HSE06//r²SCAN+rVV10 gives 4H-SiC(000-1), with one H on each top C atom, after replacing 12.2 H per nm² by Cl (0.98 nm² cell) (remark: a rebuilt layer, which a real surface needn't reach; on the hexagonally stacked one of this polytype's two terraces; r2SCAN+rVV10 missed its lab check on level shifts) a shift of the vacuum level from the unmodified surface (against the potential deep in the slab) of 2.85 eV.